First-principles data

Compound, Symmetry, System, Method, Remark, Result
O interstitial near the Al2O3/GaN(0001) interface, -, "0.1 Å into the amorphous Al2O3 from interface 2, the N face, (000-1), of GaN against Al2O3, bonded to 3 Al at charge 0, bonded to 3 Al at charge -2, Fermi level at the VBM of GaN, against O2 molecules", r2SCAN meta-GGA, one site in one model; the defect moves or rebonds away from this site; not checked against measurements, ΔHf (q = 0) 0.51 eV
previously adsorbate-free (110) face of rutile-structure GeO2 in which 2 bromine atoms take the place of each of 2.8 oxygen atoms per nm², -, 1.07 nm² supercell, r2SCAN+rVV10, from a provisional projection; sensitive to the slab's thickness, "average Br–Ge ICOHP of added Br bonded to 2 Ge -4.02 eV; ⟨ICOBI⟩(Br–Ge), added Br, CN_Ge = 2 0.54"
monoclinic ZrO2, P21/c, "Se on O's site, charge +3, spin 1/2, on the O site with 3 Zr at a mean 2.09 Å, about C1 symmetry, nucleus: O with 1 Se at 1.90 Å and 3 Zr at 2.23 to 2.26 Å, 1.9 Å from the atom with the most spin", HSE06 hybrid DFT, this charge is never the stable one, Np↑ − Np↓ in the atom's PAW sphere 0.069 electrons
MgO, Fm-3m, "Li on Mg's site next to Na on Mg's site, charge 0, spin 1, about C2v symmetry, nucleus: Li with 4 O at 1.96 to 2.11 Å, part of the defect, 2.4 Å from the atom with the most spin", DD-PBE0 on HSE06 geometries, "HSE06, which gave the structure, may spread the hole too far", ⁷Li isotropic hyperfine coupling constant -3.95 MHz; anisotropic ⁷Li hyperfine constant b (A∥ = a + 2b) -0.88 MHz; e²qQ/h for ⁷Li -0.13 MHz; site spin magnetisation (Voronoi-cell integration) 0.002 electrons